According to r2SCAN on r2SCAN+rVV10 geometries, 2H-MoTe2 (P63/mmc) with Nb on 2% of the Mo sites (2.6×10²⁰ cm⁻³) (bulk layered crystal, periodic array of neutral dopants, at the undoped r2SCAN+rVV10 lattice, no spin-orbit coupling) (remark: not checked against measurements) has a shift of the valence band edge on doping (aligned at the host's cores) of 0.028 eV, a spectral weight kept by the valence band edge of 97 %, a share of the valence band edge on Nb of 2.2 %, a shift of the conduction band edge on doping (aligned at the host's cores) of 0.013 eV, a spectral weight kept by the conduction band edge of 99 % and a share of the conduction band edge on Nb of 0.5 %. At the HSE06 level, near-interface oxygen vacancy in a-HfO₂/a-SiO₂, structural model 2 (1.2 Å into the amorphous SiO2 from interface 1, total charge 0, reaction: Si-Si + HF → Si-F + H-Si) (remark: one path at one site in one model; an end point may not be fully relaxed; may include a change elsewhere in the stack; not checked against measurements) shows an energy of the transition state relative to the neutral site alone and HF in the gas of 1.50 eV. According to r²SCAN, an O atom (neighbours Zn at 1.93 Å (which has 4 O), Zn at 2.00 Å (3 O), In at 2.15 Å (5 O), Zn at 2.45 Å (6 O); 2.92 Å from the defect) at interstitial H (charge -1; as H on metal; nearest metals Zn at 1.6 Å, Zn at 1.8 Å, Zn at 2.5 Å, In at 2.9 Å and Zn at 3.3 Å) in amorphous oxide of In and Zn in the atomic ratio 1:2 (remark: such values missed their lab check; a learned potential made the glass; usually not the lowest form at this charge) has a quadrupole coupling C_Q of ¹⁷O of 2.66 MHz and a field-gradient asymmetry η of 0.29. At the r2SCAN ΔSCF on r2SCAN+rVV10 geometries level, an N atom (bonded to 2 C and Ta; one of 4 alike) of intact adsorbed Ta(NMe2)5 on amorphous HfO2 with 6.7 OH per nm² (coverage 0.84 per nm²) (remark: its lab check passed, but had no case like this; one small patch, and a learned potential made the glass; a bond of the surface opens) shows a core-level N 1s binding energy (from the vacuum level of the adsorbate-free surface, calibrated to one measured line) of 402.36 eV. According to r2SCAN+rVV10, the reaction Si-O + CH3OH → Si-OCH3 + H-O of one molecule with one Si-O bond in Si₃₂C₁₆O₄₈H₃₂ supercell representing OSG (SiCOH) with one CH₂ bridge per three oxygen bridges (at a typical Si–O–Si linkage of 128°, breaking bond 1.62 Å, target Si bonded to 4 O, leaving O to 2 Si) (remark: barely checked against measurements; the glass is a bond-switching model; probably about 0.2 eV too low, to judge by coupled cluster on molecules) has a transition-state energy (relative to the free gas and the empty glass) of 1.68 eV and an activation barrier (from the molecule's lowest state beside the bond) of 2.27 eV. According to PBEsol on HSE06 geometries, the Hᵢ–F_{O} pair in ZrSiO₄ (I4₁/amd, tetragonal) (charge -1, spin 1/2, about C1 symmetry, nucleus: O with 1 Si at 1.61 Å and 2 Zr at 2.19 Å, 2.19 Å from the atom with the most spin, the higher in isotropic coupling's size of 2 such) has an isotropic ¹⁷O hyperfine coupling a of 3.47 MHz, an axial ¹⁷O hyperfine coupling b (A∥ = a + 2b) of -0.81 MHz and a net spin on the atom (in its Voronoi cell) of 0.024 electrons. At the PBEsol ΔSCF on r2SCAN geometries level, the Hᵢ–Ti_{Hf} pair in ordered Hf₀.₅Zr₀.₅O₂ (Pc, monoclinic) (polar orthorhombic phase, Hf and Zr in alternate (001) planes, charge +1, atom: Hf with 7 O at 2.02 to 2.29 Å, 2.7 Å from the defect) (remark: such values missed their lab check, which had only other elements; the frozen core may make Hf's shifts 10 to 20% too large) shows a core-level Hf 4f binding-energy shift (relative to the perfect crystal) of 0.20 eV. At the ωB97M-V/SMD//B3LYP-D4 level, Si–N acid hydrolysis with H₃O⁺(aq) at SiF₂-NH in cyclo-SiF₂NH(SiH₂NH)₃ (Si3N4 cluster model) (3 added explicit waters, c(etchant) = 1 mol/L, associative path instead of the lowest path located) (remark: this method missed its lab check; a structure keeps a stray imaginary mode; ωB97M-V's Si-N barriers are far below those from measured etch rates) shows a Gibbs energy barrier at 25 °C (largest rise from the reactants or any minimum reached first) of 53.8 kJ/mol.